Relaxed structures from a DFT study of N on As's site at the As core of the perfect 60° dislocation in GaAs (F-43m)

They can include metastable forms and reference structures, such as a clean host or a free molecule. Learned potentials proposed many of the starting structures, and made any amorphous part.

The defect in the dipole's cell (As287Ga288N), relaxed in r2SCAN:
576
Lattice="18.9511 -19.7375 -0.8986 22.6495 19.7375 0.508 0 0 16.0337" pbc="T T T"
As 24.82 -0.434 -0.229
As 23.013 -3.713 0.009
Ga 18.331 -2.88 -0.005
Ga 25.318 -2.872 0.012
Ga 23.181 -6.179 0.14
As 16.094 -3.751 0.084
As 20.654 -16.862 0.213
Ga 23.037 -16.038 0.218
As 23.195 -13.569 0.24
As 25.611 -10.291 0.231
Ga 20.929 -9.457 0.222
As 20.873 -6.995 0.161
As 27.957 -6.925 0.206
Ga 16.264 -6.192 0.223
As 30.336 -3.435 0.188
Ga 16.129 -16.031 0.27
As 16.277 -13.576 0.328
Ga 25.562 -12.786 0.254
Ga 18.583 -12.74 0.267
As 18.623 -10.284 0.267
Ga 27.954 -9.446 0.271
Ga 30.298 -5.993 0.272
Ga 14.067 -9.471 0.389
As 14.006 -7.048 0.392
Ga 11.643 -3.02 0.417
As 11.148 -0.645 0.405
As 11.781 -10.275 0.517
Ga 32.878 -2.735 0.495
As 7.165 -7.034 0.73
Ga 9.459 -6.298 0.659
As 40.44 -0.434 0.664
As 33.508 -0.313 0.736
Ga 35.922 0.452 0.694
As 9.448 -3.899 0.82
As 36.465 2.876 0.839
Ga 5.167 -2.854 0.894
Ga 1.217 0.439 1.049
Ga 32.14 3.974 1.009
Ga 34.444 7.055 0.963
As 5.797 -0.471 1.112
As 29.905 3.112 1.146
As 32.132 6.363 1.063
As 8.863 2.608 1.219
Ga 27.564 7.082 1.244
Ga 29.818 10.295 1.168
Ga 11.343 3.44 1.285
As 11.316 5.993 1.255
Ga 13.65 6.918 1.328
As 13.657 9.441 1.277
As 27.527 9.504 1.261
Ga 16.001 10.271 1.35
Ga 25.333 13.588 1.344
Ga 8.339 0.099 1.399
Ga 25.445 3.745 1.414
As 18.406 6.152 1.408
As 25.316 6.191 1.355
Ga 20.712 6.983 1.404
As 20.67 9.444 1.378
Ga 22.974 10.282 1.354
As 23.029 12.738 1.384
As 16.063 12.761 1.355
Ga 18.424 13.559 1.398
As 25.505 16.035 1.426
As 14.429 -0.54 1.544
As 16.253 2.836 1.46
As 23.21 2.861 1.504
Ga 18.556 3.687 1.49
As 18.623 16.025 1.459
Ga 21 16.867 1.467
As 21.357 -0.442 1.749
Ga 16.663 0.389 1.666
Ga 23.614 0.42 1.732
As 28.274 -0.356 1.774
As 19.516 -3.718 2.021
Ga 21.793 -2.884 1.983
As 26.602 -3.659 2.062
Ga 14.924 -2.925 2.07
Ga 28.947 -2.771 2.121
Ga 30.271 0.905 2.07
Ga 19.545 -16.024 2.224
Ga 22.045 -12.741 2.243
As 22.095 -10.274 2.23
Ga 24.427 -9.466 2.225
As 17.418 -7.01 2.228
As 24.39 -6.986 2.16
Ga 19.698 -6.173 2.158
Ga 26.715 -6.141 2.186
As 17.206 -16.879 2.261
As 19.713 -13.565 2.264
Ga 15.182 -12.723 2.348
As 29.119 -10.323 2.295
Ga 17.484 -9.457 2.277
As 31.476 -6.887 2.308
As 15.198 -10.288 2.377
Ga 12.868 -6.255 2.418
As 12.741 -3.842 2.407
Ga 10.634 -9.504 2.543
Ga 33.854 -6.12 2.454
As 34.017 -3.634 2.506
As 10.608 -7.103 2.606
Ga 36.455 -2.857 2.571
As 36.98 -0.427 2.687
Ga 39.368 0.424 2.679
Ga 6.104 -6.161 2.756
Ga 8.487 -2.775 2.842
Ga 32.576 0.734 2.785
As 6.224 -3.72 2.854
Ga 35.466 3.798 2.864
As 35.539 6.222 2.946
As 2.286 -0.419 3.047
As 33.175 3.091 2.982
N 8.957 -0.816 3.099
Ga 4.674 0.404 3.069
As 5.219 2.841 3.11
Ga 7.671 3.6 3.142
Ga 30.997 7.121 3.09
As 30.963 9.523 3.149
Ga 28.762 3.906 3.168
As 7.768 6.093 3.164
As 28.719 6.314 3.229
Ga 10.141 6.884 3.235
Ga 13.007 0.239 3.35
As 12.665 2.714 3.31
As 24.122 9.466 3.349
Ga 12.487 10.317 3.259
Ga 26.405 10.327 3.28
As 26.449 12.767 3.328
As 26.598 2.915 3.424
Ga 14.993 3.629 3.423
As 14.877 6.116 3.354
As 21.886 6.163 3.413
Ga 17.205 6.963 3.398
Ga 24.165 7.015 3.363
As 17.178 9.442 3.362
Ga 19.507 10.263 3.381
As 19.57 12.73 3.399
Ga 21.9 13.565 3.396
Ga 24.434 16.888 3.441
As 19.765 2.858 3.52
Ga 22.04 3.706 3.493
As 22.097 16.023 3.461
As 17.885 -0.448 3.712
Ga 20.148 0.41 3.712
Ga 27.041 0.498 3.726
As 24.82 -0.435 3.779
As 23.014 -3.714 4.019
Ga 18.331 -2.881 4.002
Ga 25.319 -2.873 4.022
Ga 23.182 -6.179 4.149
As 16.093 -3.748 4.091
As 10.811 -0.653 4.067
As 20.655 -16.862 4.22
Ga 23.038 -16.038 4.21
As 23.196 -13.569 4.245
As 25.611 -10.29 4.24
Ga 20.93 -9.457 4.232
As 20.874 -6.995 4.171
As 27.958 -6.925 4.215
Ga 16.265 -6.189 4.232
As 30.337 -3.435 4.198
Ga 16.129 -16.031 4.279
As 16.277 -13.576 4.338
Ga 25.562 -12.785 4.263
Ga 18.583 -12.741 4.276
As 18.624 -10.284 4.277
Ga 27.954 -9.446 4.28
Ga 30.299 -5.993 4.281
Ga 14.067 -9.472 4.397
As 14.008 -7.05 4.402
Ga 11.566 -2.988 4.392
As 11.78 -10.274 4.523
Ga 32.879 -2.735 4.504
Ga 9.437 -6.322 4.606
As 7.146 -7.047 4.737
As 9.395 -3.926 4.74
As 40.443 -0.435 4.675
As 33.509 -0.314 4.746
Ga 35.923 0.451 4.704
Ga 8.354 0.154 4.811
As 36.465 2.876 4.848
Ga 5.172 -2.866 4.866
As 5.827 -0.483 5.017
Ga 32.14 3.975 5.018
Ga 34.443 7.056 4.972
Ga 1.221 0.438 5.058
As 8.855 2.648 5.096
As 32.132 6.364 5.071
As 29.905 3.112 5.155
Ga 29.81 10.284 5.173
Ga 11.345 3.445 5.267
As 11.317 5.996 5.26
Ga 13.652 6.919 5.335
Ga 27.561 7.077 5.25
As 13.657 9.442 5.284
As 27.52 9.497 5.268
Ga 25.333 13.587 5.347
Ga 25.444 3.743 5.422
As 18.403 6.148 5.416
As 25.313 6.188 5.363
Ga 20.709 6.98 5.412
As 20.668 9.442 5.385
Ga 16.001 10.271 5.358
Ga 22.973 10.281 5.36
As 23.029 12.736 5.388
As 16.064 12.761 5.363
Ga 18.425 13.559 5.407
As 25.506 16.034 5.425
As 14.344 -0.543 5.503
As 16.244 2.834 5.47
As 23.209 2.859 5.513
Ga 18.551 3.68 5.499
As 18.624 16.025 5.468
Ga 21.001 16.867 5.477
Ga 16.604 0.379 5.636
Ga 23.613 0.419 5.74
As 21.356 -0.445 5.755
As 28.275 -0.357 5.783
As 19.513 -3.718 6.03
Ga 21.791 -2.887 5.992
As 26.603 -3.66 6.071
Ga 14.9 -2.913 6.059
Ga 28.948 -2.771 6.13
Ga 30.272 0.905 6.08
Ga 19.547 -16.024 6.232
Ga 22.046 -12.743 6.25
As 22.096 -10.276 6.238
Ga 24.428 -9.466 6.234
As 17.417 -7.011 6.236
As 24.39 -6.987 6.17
Ga 19.697 -6.173 6.167
Ga 26.716 -6.142 6.195
As 17.208 -16.879 6.27
As 19.714 -13.565 6.273
As 29.119 -10.327 6.302
Ga 17.483 -9.458 6.286
As 31.476 -6.889 6.316
Ga 15.183 -12.723 6.357
As 15.197 -10.288 6.386
Ga 12.845 -6.232 6.403
As 12.707 -3.81 6.375
Ga 10.627 -9.486 6.539
Ga 33.854 -6.121 6.463
As 34.017 -3.634 6.515
As 10.586 -7.08 6.588
Ga 36.456 -2.857 6.58
As 36.981 -0.426 6.697
Ga 39.368 0.423 6.688
Ga 6.064 -6.206 6.769
Ga 8.437 -3.087 6.828
Ga 32.577 0.734 6.795
As 6.139 -3.779 6.864
Ga 35.466 3.798 6.873
As 2.339 -0.423 7.032
Ga 4.752 0.409 7.037
As 33.175 3.091 6.991
As 35.539 6.222 6.954
As 9.018 -0.719 7.05
As 5.226 2.844 7.104
Ga 7.677 3.549 7.112
Ga 30.996 7.123 7.098
Ga 28.761 3.906 7.176
As 7.775 6.062 7.155
As 28.718 6.314 7.237
Ga 10.14 6.879 7.242
As 30.961 9.525 7.155
As 12.664 2.709 7.317
Ga 12.487 10.315 7.267
Ga 26.39 10.304 7.289
As 26.418 12.738 7.339
Ga 13.133 0.241 7.444
As 26.597 2.914 7.432
Ga 14.982 3.638 7.433
As 14.879 6.123 7.364
As 21.88 6.157 7.421
Ga 17.207 6.967 7.407
Ga 24.159 7.005 7.371
As 17.18 9.445 7.37
As 24.11 9.454 7.358
Ga 19.51 10.265 7.389
As 19.574 12.732 7.407
Ga 21.905 13.566 7.403
Ga 24.448 16.89 7.444
As 19.76 2.855 7.528
Ga 22.035 3.7 7.501
As 22.108 16.025 7.467
As 17.858 -0.446 7.699
Ga 20.13 0.405 7.706
Ga 27.04 0.497 7.734
As 24.819 -0.436 7.787
As 23.013 -3.716 8.027
Ga 18.315 -2.876 8.003
Ga 25.317 -2.874 8.03
As 16.075 -3.746 8.085
As 20.664 -16.865 8.223
Ga 23.046 -16.044 8.219
As 23.2 -13.575 8.25
As 25.615 -10.301 8.244
Ga 20.931 -9.46 8.241
As 20.873 -6.997 8.18
As 27.958 -6.927 8.223
Ga 16.254 -6.187 8.233
Ga 23.182 -6.183 8.159
As 30.337 -3.435 8.206
Ga 16.131 -16.031 8.288
As 16.278 -13.576 8.347
Ga 25.569 -12.8 8.259
Ga 18.585 -12.742 8.286
As 18.624 -10.285 8.286
Ga 27.955 -9.449 8.288
Ga 30.299 -5.994 8.289
Ga 14.059 -9.461 8.398
As 13.991 -7.035 8.392
Ga 11.626 -3.012 8.428
As 11.101 -0.648 8.351
As 11.774 -10.265 8.521
Ga 32.88 -2.735 8.512
Ga 9.462 -6.361 8.643
As 7.154 -7.05 8.746
As 40.462 -0.436 8.673
Ga 35.926 0.453 8.714
As 9.457 -3.981 8.778
As 33.512 -0.313 8.755
Ga 5.167 -2.864 8.899
As 36.465 2.879 8.858
Ga 1.248 0.434 9.047
Ga 32.139 3.976 9.026
Ga 34.44 7.063 8.975
As 5.732 -0.453 9.089
Ga 8.154 0.332 9.074
As 32.131 6.365 9.079
As 8.838 2.738 9.157
As 29.904 3.112 9.163
Ga 29.81 10.282 9.184
Ga 11.362 3.451 9.286
As 11.319 6.001 9.269
Ga 13.652 6.924 9.345
Ga 27.56 7.074 9.259
As 13.659 9.446 9.293
As 27.519 9.494 9.277
Ga 25.443 3.741 9.43
As 18.404 6.152 9.425
As 25.312 6.186 9.371
Ga 20.71 6.982 9.421
As 20.668 9.443 9.394
Ga 16.003 10.273 9.366
Ga 22.972 10.28 9.37
As 23.025 12.737 9.4
As 16.066 12.763 9.371
Ga 18.427 13.56 9.414
Ga 25.328 13.587 9.361
As 25.5 16.038 9.441
As 16.249 2.837 9.478
As 23.207 2.858 9.521
Ga 18.551 3.686 9.508
As 18.629 16.025 9.475
Ga 21.009 16.867 9.482
As 14.428 -0.536 9.56
Ga 16.662 0.387 9.674
Ga 23.606 0.417 9.743
As 21.346 -0.444 9.755
As 28.274 -0.358 9.791
As 19.505 -3.717 10.03
Ga 21.784 -2.885 9.996
As 26.602 -3.662 10.079
Ga 14.921 -2.924 10.08
Ga 28.947 -2.773 10.138
Ga 30.271 0.904 10.086
Ga 19.555 -16.03 10.24
As 22.098 -10.282 10.247
Ga 24.433 -9.481 10.245
As 17.409 -7.008 10.239
As 24.392 -6.997 10.179
Ga 19.691 -6.172 10.171
Ga 26.715 -6.145 10.203
As 17.214 -16.88 10.277
As 19.719 -13.57 10.281
Ga 22.053 -12.749 10.26
As 29.121 -10.323 10.313
Ga 17.479 -9.455 10.291
As 31.477 -6.886 10.325
Ga 15.179 -12.717 10.362
As 15.191 -10.281 10.388
Ga 12.861 -6.255 10.427
As 12.738 -3.841 10.41
Ga 33.856 -6.119 10.471
As 34.02 -3.633 10.522
Ga 10.635 -9.511 10.559
As 10.606 -7.114 10.618
Ga 36.461 -2.856 10.586
As 36.993 -0.427 10.702
Ga 39.387 0.421 10.692
Ga 6.07 -6.209 10.777
Ga 8.451 -3.089 10.825
Ga 32.577 0.735 10.802
As 6.154 -3.78 10.879
Ga 35.463 3.805 10.881
As 33.174 3.093 10.999
As 35.534 6.231 10.962
As 9.034 -0.723 11.126
As 2.29 -0.419 11.064
Ga 4.668 0.429 11.092
As 5.22 2.854 11.127
Ga 30.995 7.12 11.108
Ga 7.666 3.606 11.164
Ga 28.76 3.904 11.185
As 7.77 6.096 11.184
As 28.717 6.311 11.246
As 30.962 9.521 11.166
As 12.669 2.707 11.33
Ga 10.144 6.884 11.255
Ga 12.488 10.319 11.276
Ga 26.392 10.305 11.298
As 26.422 12.74 11.348
As 26.597 2.913 11.44
Ga 14.988 3.638 11.441
As 14.879 6.124 11.372
As 21.882 6.159 11.43
Ga 17.206 6.968 11.416
Ga 24.16 7.006 11.38
As 17.18 9.445 11.38
As 24.111 9.455 11.367
Ga 19.509 10.265 11.399
As 19.572 12.731 11.417
Ga 21.901 13.566 11.414
Ga 13.134 0.238 11.453
As 19.763 2.857 11.537
Ga 22.037 3.702 11.51
As 22.101 16.024 11.48
Ga 24.438 16.887 11.463
As 17.888 -0.445 11.728
Ga 20.15 0.409 11.724
Ga 27.037 0.496 11.741
As 24.815 -0.436 11.793
As 23.009 -3.716 12.031
Ga 18.329 -2.879 12.017
Ga 25.315 -2.874 12.036
As 16.091 -3.748 12.105
As 20.662 -16.864 12.241
Ga 23.046 -16.042 12.242
Ga 20.929 -9.459 12.246
As 20.87 -6.996 12.184
As 27.958 -6.927 12.232
Ga 16.261 -6.189 12.247
Ga 23.179 -6.182 12.162
As 30.337 -3.435 12.214
Ga 16.131 -16.03 12.293
As 23.199 -13.574 12.269
Ga 25.571 -12.808 12.299
Ga 18.584 -12.741 12.29
As 18.622 -10.285 12.29
As 25.615 -10.306 12.266
Ga 27.954 -9.45 12.3
Ga 30.299 -5.994 12.298
As 16.277 -13.574 12.35
Ga 14.064 -9.47 12.413
As 14.003 -7.048 12.415
Ga 11.636 -3.014 12.442
As 11.123 -0.641 12.423
As 11.776 -10.267 12.549
Ga 32.881 -2.735 12.519
Ga 9.47 -6.362 12.655
As 40.453 -0.435 12.695
Ga 35.928 0.453 12.715
As 7.159 -7.047 12.757
As 9.466 -3.982 12.784
As 33.513 -0.313 12.76
Ga 5.176 -2.864 12.914
As 36.466 2.879 12.862
Ga 32.139 3.976 13.036
Ga 34.441 7.062 12.993
As 5.72 -0.449 13.104
Ga 8.141 0.319 13.137
Ga 1.235 0.436 13.086
As 32.131 6.365 13.089
As 8.837 2.727 13.178
As 29.904 3.114 13.173
Ga 29.812 10.284 13.193
Ga 11.361 3.448 13.299
As 11.318 5.999 13.28
Ga 27.562 7.076 13.268
As 13.658 9.445 13.301
As 27.521 9.496 13.285
Ga 25.444 3.742 13.439
As 18.406 6.153 13.433
As 25.313 6.187 13.38
Ga 13.652 6.924 13.353
Ga 20.711 6.983 13.43
As 20.669 9.444 13.403
Ga 16.002 10.273 13.375
Ga 22.974 10.282 13.379
As 23.027 12.738 13.409
As 16.064 12.762 13.381
Ga 18.426 13.56 13.424
Ga 25.331 13.588 13.37
As 16.251 2.837 13.488
As 23.209 2.859 13.529
Ga 18.554 3.687 13.516
As 18.626 16.025 13.486
As 25.507 16.039 13.452
Ga 21.004 16.867 13.496
As 14.435 -0.537 13.572
Ga 16.667 0.389 13.688
As 21.357 -0.444 13.771
As 28.273 -0.356 13.799
Ga 23.614 0.418 13.756
As 19.514 -3.718 14.045
Ga 21.791 -2.886 14.007
As 26.601 -3.659 14.086
Ga 14.928 -2.922 14.095
Ga 28.946 -2.771 14.145
Ga 30.271 0.904 14.09
As 24.389 -6.986 14.185
Ga 19.696 -6.174 14.181
Ga 26.714 -6.141 14.21
As 17.207 -16.878 14.285
Ga 19.546 -16.024 14.25
As 19.713 -13.565 14.289
Ga 22.045 -12.743 14.27
As 22.095 -10.275 14.254
As 29.118 -10.329 14.322
Ga 17.483 -9.458 14.301
Ga 24.427 -9.465 14.251
As 17.416 -7.011 14.251
As 31.475 -6.889 14.334
Ga 15.183 -12.723 14.372
As 15.196 -10.287 14.401
Ga 12.862 -6.255 14.44
As 12.746 -3.843 14.423
Ga 33.853 -6.121 14.48
As 34.016 -3.634 14.531
Ga 10.631 -9.487 14.58
Ga 36.455 -2.857 14.595
As 10.597 -7.082 14.652
As 36.98 -0.426 14.711
Ga 39.366 0.424 14.702
Ga 6.074 -6.196 14.784
Ga 8.476 -3.084 14.837
Ga 32.577 0.733 14.808
As 6.168 -3.769 14.895
Ga 35.466 3.798 14.888
As 33.175 3.09 15.006
As 35.54 6.221 14.971
As 2.316 -0.421 15.088
Ga 4.718 0.416 15.139
As 5.223 2.845 15.149
Ga 30.997 7.124 15.117
As 9.019 -0.721 15.21
Ga 7.683 3.524 15.219
Ga 28.761 3.908 15.195
As 7.778 6.045 15.216
As 30.964 9.526 15.176
As 12.666 2.715 15.347
As 28.719 6.316 15.255
Ga 10.139 6.875 15.267
Ga 12.486 10.314 15.285
Ga 26.395 10.309 15.306
As 26.598 2.916 15.45
Ga 14.987 3.64 15.449
As 14.881 6.125 15.38
As 21.883 6.16 15.439
Ga 17.208 6.968 15.424
Ga 24.162 7.009 15.388
As 17.18 9.446 15.388
As 24.114 9.457 15.375
Ga 19.51 10.266 15.408
As 19.573 12.732 15.426
As 26.428 12.744 15.357
Ga 21.903 13.567 15.423
Ga 13.149 0.254 15.462
As 19.765 2.857 15.545
Ga 22.039 3.703 15.518
As 22.103 16.025 15.489
Ga 24.442 16.891 15.473
As 17.887 -0.446 15.741
Ga 20.151 0.408 15.736
Ga 27.041 0.498 15.751
